First-principles data

AlSiGeTaO8 (I-4m2)
functional: SevenNet-0 (machine-learned potential)
remark: doubtful: the cell and its end members may not have kept one structure
mixing energy relative to AlSi2TaO8 and AlGe2TaO8 in the I-4m2 structure: -13.65 meV per atom